Simulation summary

r2SCAN with HSE06 band edges gives a V<sub>3</sub>B<sub>2</sub> contact to Si(111) (remark: this method failed its lab check) an n-type Schottky barrier of 0.45 eV and a p-type Schottky barrier of 0.67 eV. r2SCAN+rVV10 with HSE06 band edges gives Pnma Ni3B(011) on Pnma Sr2Si(001) (remark: this method failed a lab check: a barrier's change between two metals on one substrate) an n-type Schottky barrier of 0.39 eV and a p-type Schottky barrier of 0.40 eV. r2SCAN with hybrid band edges gives a-Ta<sub>0.8</sub>Dy<sub>0.2</sub>O<sub>2.3</sub>/4H-SiC (remark: a learned potential made the glass; this method failed a lab check: barrier for electrons; 4f levels left out) a conduction band offset (CBO, Ta<sub>0.8</sub>Dy<sub>0.2</sub>O<sub>2.3</sub> minus 4H-SiC) of 0.211 eV. r2SCAN+rVV10 with HSE06 band edges gives In(101) (I4/mmm)/KAuO<sub>2</sub>(011) (Pmmm) (remark: this method failed a lab check: a barrier's change between two metals on one substrate) an n-type Schottky barrier of 0.53 eV and a p-type Schottky barrier of 2.37 eV.